Calculated properties

At the r2SCAN+D3(BJ) level, CaPS₃ [No. 148] (under uniaxial strain of +4.5% in the [11̄00] direction, other dimensions fixed) shows a calculated bandgap energy of 3.05 eV.

According to optB86b-vdW, PdNb₂Se₄ [No. 12] has a calculated bandgap energy of 0.00 eV.

According to HSE06, BaMgAg2As2O8 [P-3] has a calculated bandgap energy of 3.57 eV.

According to HSE06, lanthanum yttrium oxide [No. 187] has a calculated bandgap energy of 3.17 eV.

At the HSE06 level, TiCdN₂ [No. 33] (keeping the ZnTiN₂ lattice) shows a calculated bandgap energy of 3.67 eV.

At the AM05 level, Pd2AgCu3 [I4/mmm] shows a calculated bandgap energy of 0.00 eV.

At the rVV10 level, C₇H₄Cl₂O [No. 4] ((001) biaxial strain, ε = -1.5%) shows a calculated bandgap energy of 2.44 eV.

At the HSE06 level, Mg2AsN3 [Cmce] shows a calculated bandgap energy of 3.23 eV.

At the HSE12s level, NiPt₄Mn₄ [No. 139] (remark: not the ground state) shows a calculated bandgap energy of 0.00 eV.

According to GW (G₀W₀@r2SCAN), MgC2 [P42/mnm] (+1.5% biaxial strain in the (110) plane, other dimensions held) has a calculated bandgap energy of 4.74 eV.

According to HSE06+D3, C16H24F4CuN2 [C2] has a calculated bandgap energy of 4.37 eV.

At the PBEsol level, Ir₃Fe [No. 221] (+2.25% strain applied along the [110] axis) shows a calculated bandgap energy of 0.00 eV.

According to HSEsol, SnCd₂GeP₄ [No. 42] has a calculated bandgap energy of 0.63 eV.

According to LDA, CdAgSbS₄ [No. 82] has a calculated bandgap energy of 0.73 eV.

At the DD-RSH-CAM level, NaSrSbCl6 [P312] shows a calculated bandgap energy of 5.40 eV.

At the r2SCANh level, HfSn₂S₄Se₂ [No. 12] shows a calculated bandgap energy of 1.18 eV.

According to r²SCAN, Al₁₂NiCu [No. 148] (-0.5% strain applied along the [112̄0] axis) has a calculated bandgap energy of 0.00 eV.

According to PBEsol, Sn₂Mn₃Se₂ [No. 166] (keeping the Mn₃Sn₂S₂ lattice) has a calculated bandgap energy of 0.00 eV.

At the HSE06 level, InCd₂SrGe [No. 107] shows a calculated bandgap energy of 0.00 eV.

According to rVV10, carbon dioxide [No. 136] has a calculated bandgap energy of 6.22 eV.

According to HSE06@PBE, Sr₃As₂O₈ [No. 166] has a calculated bandgap energy of 6.05 eV.

According to MS-PBEl, MoTiNbS₆ [No. 156] ((0001) biaxial strain, ε = -1%) has a calculated bandgap energy of 0.00 eV.

At the GAM level, Ni5Cu3 [Cmmm] shows a calculated bandgap energy of 0.00 eV.

At the HSE06 level, Ag₄Hg [No. 71] shows a calculated bandgap energy of 0.00 eV.

At the HSE06+D3 level, C₁₈H₂₂Al₂O₄Se₂ [No. 2] (at 1 GPa) shows a calculated bandgap energy of 4.69 eV.

At the HSE06 level, BiSr₂PO₆ [No. 36] shows a calculated bandgap energy of 4.43 eV.

At the PBEsol level, Co₄W₂Nb [No. 107] shows a calculated bandgap energy of 0.00 eV.

At the r²SCAN level, Ba₄Si₂N₄Br₂ICl [No. 1] shows a calculated bandgap energy of 3.05 eV.

At the HSE06 level, Sn₂Nb₂S₇Se [No. 156] (at 1 GPa) shows a calculated bandgap energy of 0.00 eV.

At the GW (G₀W₀@r2SCAN) level, Ca2Ag2ZrSe4S [Cm] shows a calculated bandgap energy of 1.17 eV.

At the rMS-RPBEl level, Ag₈Ta [No. 139] (at 2 GPa) shows a calculated bandgap energy of 0.00 eV.

According to HSE06, In₃AlN₄ [No. 38] has a calculated bandgap energy of 1.46 eV.